amorphous In-Ga-Zn oxide (In:Ga:Zn = 3:1:2), O atom (bonded to 1 In, 1 Ga and 2 Zn; 2.90 Å from the defect) at an O vacancy holding one H (charge -1; as H on metal; the missing O was bonded to 1 In and 2 Zn; nearest metals Zn at 1.8 Å, Zn at 2.0 Å, In at 2.1 Å, In at 3.3 Å and Ga at 3.4 Å) by HSE06 on r²SCAN geometries (remark: such values missed their lab check; a learned potential made the glass; it may ionize in a larger cell; metals trap two of the electrons, and in HSE06 such forms are almost never as stable as charge +1) -> ¹⁷O quadrupolar coupling constant C_Q -2.15 MHz
N interstitial at the Σ5 (210)[001] symmetric tilt GB in fcc Cu, 0.14 nm² of boundary per N atom, tensile test along the boundary normal at T = 0 K, in-plane lattice constants held fixed, 30-site bicrystal, shortest in-plane dimension 3.6 Å, boundary separation 12 Å by RPBE (remark: not checked against measurements; the boundary with N gave way in part first, so it may depend much on the loading steps) -> change in ideal tensile strength (ITS) with respect to the undoped grain boundary -17.1 %
beta-Ga2O3 [C2/m], C on O's site next to Ca on Ga's site, in its lowest form at each charge by DD-r²SCAN (remark: the supercell may bias an open shell's anisotropy; not checked against measurements) -> lowest eigenvalue of the elastic dipole tensor in charge state 0 (positive for lattice expansion) 9.3 eV, median of the three elastic dipole tensor eigenvalues for the defect with charge 0 (positive when the crystal tends to expand) 20.8 eV, highest principal component of the elastic dipole tensor, P_max (charge state 0, positive for expansion of the host) 22.3 eV
aqueous-phase Si–N bond scission by F⁻/NH4⁺ in the SiN_x model cluster Si(NHSiH3)2(NH2)-NH2, 3 additional explicit water molecules, 1 M preassociated etchant, associative pathway by LC-ωPBE-D3(BJ)/SMD//B3LYP-D4 (remark: this method missed its lab check) -> G_rel of the reactant complex (RC) at 25 °C, with the infinitely separated reactants set to zero 18.7 kJ/mol, ΔG‡(TS1) vs. separated reactants (Si–F formation, 25 °C) 44.9 kJ/mol, free energy of intermediate 1 (adduct) at 25 °C with respect to the separated reactants -11.2 kJ/mol, Gibbs free energy change from the separated reactants to the second intermediate, an adduct, at 25 °C -10.8 kJ/mol, G_rel(TS2) at 25 °C (Si–N bond rupture, isolated reactants = 0) 15.7 kJ/mol, ΔG of the product complex vs. separated reactants (25 °C) -51.6 kJ/mol